Simulation summary

orthorhombic GeC2O6 [C222] / PBE+U / effective mass of electrons: 0.74 m0